Within r2SCAN+rVV10 and HSE06, CoPt3O8 (R-3m) is found to have a high-frequency dielectric constant of 7.34, an ionic contribution to the dielectric constant of 2.92, a n of 2.71, a double refraction of 1.298, a reflectivity below the band gap of 0.212 and an electronic polarizability α_e of 22.1 Å³ per formula unit.